First-principles data

PBE gives rhombohedral BiIn₃O₆ (R3, No. 146) (+2.4% equibiaxial strain in (11-20)) a unit cell dimension c of 15.35 Å, a mass per unit volume of 7.449 g/cm³, a ⟨dNN⟩ of 2.193 Å, a shortest center-to-vertex distance in the Bi coordination polyhedron of 2.319 Å, a longest Bi–X distance (X = first-shell neighbor) of 2.501 Å and a lattice strain Δd/d0 of the (11-20) planes of -2.299 %.
PBE gives orthorhombic BaPb₂Zr₃O₉ (Amm2, No. 38) a me* of 0.75 mₑ.
PET-OMat-S (machine-learned potential) gives monoclinic AsSbSeTe₂ (Cm, No. 8) (remark: doubtful: it relaxed to a cell whose proportions differ from the given one's by over 8%; without LO-TO splitting) a highest phonon wavenumber at q = 0 (without LO–TO splitting) of 210 1/cm.
AM05 predicts that cubic perovskite potassium niobate (remark: doubtful: it includes the strain energy of another functional's geometry) has a ΔE (vs. R3m phase) of 8.74 meV/atom.
MACE-MPA-0 (machine-learned potential) gives monoclinic Na₄RuPtSb₄ (C2/m, No. 12) a Voigt–Reuss–Hill shear modulus of 11.17 GPa, a polycrystalline Young's modulus (Hill) of 29.80 GPa, a Hill-averaged Poisson ratio of 0.333, a vL (polycrystal) of 2.816 km/s, a shear sound speed (polycrystalline) of 1.408 km/s and a Debye characteristic temperature from elastic data of 159.2 K.
PET-OMAD-S (machine-learned potential) predicts that ScAl2B5As8 (Cm) has a volume of 16.8 Å³ per atom.
PBE+U gives orthorhombic erbium cobaltite an E_f of -2.67 eV atom⁻¹.
PBE+D3(BJ) predicts that CdI2-type tin diselenide has a K0 of 34 GPa.
PET-MAD-S 1.6 (machine-learned potential) gives zincblende tin carbide (+0.8% [110] uniaxial strain) a volume of 16.2 Å³ per atom.
PBE+D3(BJ) predicts that a 2D sheet of PbGeS₂Se₂ (with the lattice vectors of SnGeS₂Se₂) has a calculated VBM–CBM gap of 0.00 eV.
PET-OMAD-S (machine-learned potential) predicts that In3Al2P2Sb3 (Imm2) has a volume of 28.3 Å³ per atom.
PBEsol gives trigonal Ta₃Nb₅N₈ (P3m1, No. 156) (-0.8% equibiaxial strain in (0001)) an electronic density of states near the Fermi level (within about 0.4 eV) of 0.100 states/eV per atom, a strain energy per atom of 3.577 meV/atom and a mean in-plane stress σ∥ (positive = tensile) of -6.540 GPa.
PBEsol gives monoclinic Li₄AgAlSn₂ (C2/m, No. 12) a mass per unit volume of 4.381 g/cm³, a ⟨dNN⟩ of 2.752 Å, an a of 7.098 Å, a lattice constant b of 8.264 Å, a unit cell dimension c of 5.175 Å and a lattice angle β of the conventional cell of 92.72 °.
LDA gives monoclinic BaCaHf₂O₆ (Pm, No. 6) a calculated lowest direct bandgap of 3.674 eV.
PBEsol predicts that monoclinic MgCd₃Zn₄O₈ (Pm, No. 6) (+0.75% [001] uniaxial strain) has a volume of 13.4 Å³ per atom.
PBE gives Ag3Bi2SbTe6 (P-3m1) an E_f of -0.13 eV atom⁻¹.